When Cu (fcc, Fm-3m) at ambient pressure is measured, a = 3.61 Å (298 K) and the density is 8.94 g/cm³. Within GGA-PBEsol, fcc copper (at 12 GPa) is found to have a unit-cell edge length a of 3.493 Å, a calculated density of 9.902 g/cm³, a mean NN distance of 2.470 Å, a shortest Cu–X distance (X in the first shell) of 2.470 Å, a first-shell Cu bond distance (max.) of 2.470 Å and a ΔV/V of -6.004 %.